DFT results

ZnPt2Fe (110) surface (P4/mmm), 3.9 Å thick by hybrid DFT (HSE06) => computed band gap 0.00 eV